First-principles data

compound  symmetry  functional  remark  result
FeTe2  P-3m1  LDA  -  DOS near E_F (about ±0.2 eV) 1.142 states/eV per atom; average Fermi velocity 2.364 10⁵ m/s; spin polarisation near the Fermi level -67.33 %; maximum atom-resolved spin moment 1.427 μB; structural energy difference relative to the Pnnm form 134.6 meV/atom
Cd3SSe2  P-3m1  MS2  doubtful  DOS near E_F (about ±0.2 eV) 0.054 states/eV per atom
LuIn2Bi2As  P-6m2  GGA-PBE  -  DOS near E_F (about ±0.2 eV) 0.061 states/eV per atom
Ga4NP2As  R3m  GGA-PBE  -  DOS near E_F (about ±0.2 eV) 0.061 states/eV per atom